## tetragonal intermetallic MgNi (#123)
HSE03 results
DOS near EF (about ±0.2 eV): 0.287 states/eV per atom

## trigonal SiC (#156), biaxial ε∥ = +1.5%, (11-20) plane
GFN1-xTB (tight binding) results
lowest q = 0 optical phonon frequency ν_opt (minus sign if imaginary): 145.2 cm^-1